compound & case & functional & remark & energy to press the molecule through the layer, relative to the gas [eV] \\
\hline
MoF6 adsorbed on Mo(321) precovered with 7.2 CO per nm² & 1.11 nm² cell & RPBE//rev-vdW-DF2 & a rough estimate, and no saddle; the path's top lies elsewhere & 0.58 \\